LDA run on In3 Li2 Na1 Nb3 Rh3 (space group Imm2, #44) (remark: doubtful: it includes the strain energy of another functional's geometry) finished: enthalpy of mixing ΔH_mix from the F4̄3m end members LiNbRhIn and NaNbRhIn = 4.962 meV/atom